compound, system, theory, remark, smallest-magnitude principal value of the ²⁹Si hyperfine tensor [MHz], intermediate-magnitude principal value of the ²⁹Si hyperfine tensor [MHz], ²⁹Si HF tensor principal value Aii (largest in magnitude) [MHz]
silicon, "substitutional Ga impurity paired with a vacancy (Ga(Si)–V(Si)), charge 0, spin 1/2, about Cs symmetry, nucleus: Si with 4 Si at 2.35 to 2.36 Å, 3.83 Å from the atom with the most spin, mean of 2 alike", hybrid DFT (HSE06), the isotropic part lacks core polarization, -22.2, -23.1, -36.9